Calculated properties

At the rev-vdW-DF2//PBE0-D3(BJ) level, the gas-phase reaction Ru3(CO)12 → 3 Ru(CO)4 (remark: not checked against measurements) shows an enthalpy of dissociation at 298 K of 342.7 kJ mol⁻¹. According to ωB97M(2)//PBE0-D3(BJ), the gas-phase reaction [InH2(OEt)]2 → 2 InH2(OEt) (remark: not checked against measurements) has a dissociation enthalpy at 298 K of 214.0 kJ mol⁻¹. According to CCSD(T)//PBE0-D3(BJ), the gas-phase reaction [SbBr3]2 → 2 SbBr3 (remark: not checked against measurements; the dimer is a loose pair) has a dissociation enthalpy at 298 K of 29.2 kJ mol⁻¹. At the CCSD(T)//PBE0-D3(BJ) level, the gas-phase reaction [B(NCO)3]2 → 2 B(NCO)3 (remark: not checked against measurements; the dimer is a loose pair) shows a dissociation enthalpy at 298 K of 19.6 kJ mol⁻¹.